## cobalt disulfide (CoS₂) in Pa-3, No. 205
hybrid DFT (HSE06) results
calculated minimum direct band gap: 0.78 eV

## GdMnO3 in Pnma
hybrid DFT (HSE06) results
calculated minimum direct band gap: 2.17 eV